Cs2Pb2Br3I3 in Cmmm
functional: LAK
hole effective mass mh* harmonically averaged over directions: 0.190 m_0

alpha-tin monoselenide in Pnma, #62, uniaxially strained by +2.25% along [010]
functional: DFT (LDA)
strain energy: 2.160 meV per atom
uniaxial stress (tension positive): 1.230 GPa

K1 La1 Se6 Zr2 in P4/mmm, #123
functional: DFT-PBEsol
calculated VBM–CBM gap: 0.00 eV

Al1 Co1 Nb1 Ru1 in P4mm, #99, uniaxial [001] strain of +2%, laterally clamped
functional: SevenNet-0 (machine-learned potential)
remark: doubtful: it relaxed to a cell whose proportions differ from the given one's by over 8%
strain energy: 4.269 meV per atom
uniaxial stress (tension positive): 4.806 GPa

Al1 In1 O3 in P6_3/mmc, #194, (0001)-plane biaxial strain: +1.5%, cell clamped out of plane
functional: DFT-PBEsol
effective mass of electrons: 0.25 m_0

N2 Nb1 V1 in Pmm2, #25
functional: DFT-r2SCAN
remark: without LO-TO splitting
highest phonon wavenumber at q = 0 (without LO–TO splitting): 628 cm⁻¹

PbTiCSn in P3m1
functional: rev-vdW-DF2
crystal density: 7.508 g/cm3
nearest-neighbor distance averaged over all atoms: 2.398 Å
cell parameter a: 3.431 Å
unit cell dimension c: 25.10 Å
mean distance between the Ti site and its first-shell neighbors: 2.029 Å

Bi4 Br1 Cl3 O4 in Amm2, #38
functional: PBE+D3(BJ)
remark: doubtful
hole effective mass mh* harmonically averaged over directions: 1.567 m_0